DFT results

PET-OMat-S+D3(BJ) (machine-learned potential) run on ZrTiO4 (I41md) finished: V/N = 11.7 Å³ per atom
SevenNet-0 (machine-learned potential) run on CuAu-ordered GaInP2, neutral indium vacancy, supercell size: 32 atoms, reference: pure elements finished: E_form = 2.66 eV
PBE run on SiTi (Fm-3m), (110)-oriented surface, t_film = 3.6 Å finished: average nearest-neighbor distance ⟨dNN⟩ = 2.463 Å, film thickness (nucleus to nucleus) = 2.292 Å, shortest interatomic distance = 2.463 Å
LAK run on WSeTe (P63mc), neutral Te-on-Se antisite, 24-atom cell, from the pure elements (remark: doubtful: it includes the strain energy of another functional's geometry) finished: E_form = 0.99 eV